Calculated properties

Te$_2$P$_2$S in No. 166; rVV10; ΔH$_f$: 0.1 eV per atom
CaPbSSe in No. 160; PET-OMAD-S (machine-learned potential); ΔH$_f$: -1.3 eV per atom
In$_5$Al$_2$As$_4$P$_3$ in No. 160; vdW-DF2 (remark: doubtful: it includes the strain energy of another functional's geometry); ΔH$_f$: -0.3 eV per atom
ZrPtSe$_3$Te in No. 156; vdW-DF2; ΔH$_f$: -0.8 eV per atom
BaCdPt$_2$Al in No. 119; SevenNet-l3i5 (machine-learned potential); ΔH$_f$: -0.7 eV per atom
In$_4$PAs$_2$Sb in No. 111; r2SCAN+rVV10 (remark: doubtful: it includes the strain energy of another functional's geometry); ΔH$_f$: -0.3 eV per atom
Ge$_4$Se$_3$Te in No. 65; r2SCAN+SOC; ΔH$_f$: -0.1 eV per atom
Mo$_2$SeTe$_3$ in No. 6; vdW-DF2; ΔH$_f$: -0.2 eV per atom
monoclinic Ge₅SSeTe₃ in Cm; DFT (LDA); ΔH$_f$: -0.1 eV per atom
Ca$_2$AuP in No. 225; r2SCAN+D3(BJ); ΔH$_f$: -1.1 eV per atom
Ta$_2$Pd in No. 129; optB88-vdW; ΔH$_f$: -0.3 eV per atom
ScLaO$_3$ in No. 15; DFT (r2SCAN); ΔH$_f$: -3.8 eV per atom
SrCaSn in No. 216; DFT (LDA); ΔH$_f$: -0.6 eV per atom
Sn5S4Te in R-3m; DFT (LDA); ΔH$_f$: -0.5 eV per atom
HfPtAuCu in No. 119; PET-MAD-S 1.6 (machine-learned potential); ΔH$_f$: -0.6 eV per atom
YZrTe in P4/nmm; mBEEF; ΔH$_f$: -0.9 eV per atom
Hf$_4$CoP in No. 97; hybrid DFT (HSE06); ΔH$_f$: -0.6 eV per atom
Hg2CuTi-type Ti$_2$CoSi; RPA@PBEsol (remark: doubtful: it includes the strain energy of another functional's geometry); ΔH$_f$: -0.3 eV per atom
LuZnAl in No. 74; SCAN+rVV10; ΔH$_f$: -0.5 eV per atom
Ac2SeSBr2 in P-4m2; PET-OMat-S (machine-learned potential); ΔH$_f$: -2.2 eV per atom
HfPtNiSi$_2$ in No. 119; GAM; ΔH$_f$: -0.9 eV per atom
La2Fe2O3S2 in I4/mmm; r2SCAN+rVV10; ΔH$_f$: -2.4 eV per atom
Ga$_2$Al$_2$N$_3$As in No. 35; DFT (LDA) (remark: doubtful: it includes the strain energy of another functional's geometry); ΔH$_f$: -0.7 eV per atom
In2NP in R3m; hybrid DFT (HSE06); ΔH$_f$: 0.1 eV per atom
half-Heusler MgPdSb; hybrid DFT (HSE06) (remark: doubtful: it includes the strain energy of another functional's geometry); ΔH$_f$: -0.8 eV per atom
NaAlAsH in No. 186; hybrid DFT (HSE06); ΔH$_f$: -0.5 eV per atom
monoclinic AlAs₄Ga₃InP in Cm; hybrid DFT (HSE06); ΔH$_f$: -0.5 eV per atom
MgHfCu$_2$ in No. 123; DFT (PBEsol); ΔH$_f$: -0.1 eV per atom
In$_4$GaP$_3$As$_2$ in No. 160; r2SCAN+D3(BJ)-ATM+SOC (remark: doubtful: it includes the strain energy of another functional's geometry); ΔH$_f$: -0.4 eV per atom
Ba$_2$Se$_3$ in No. 2; DFT (PBEsol); ΔH$_f$: -1.6 eV per atom
TaIrCoAl in No. 160; DFT (PBEsol); ΔH$_f$: -0.6 eV per atom
LiLaTe2 in P3m1; TM (remark: doubtful: the cell isn't fully relaxed); ΔH$_f$: -1.4 eV per atom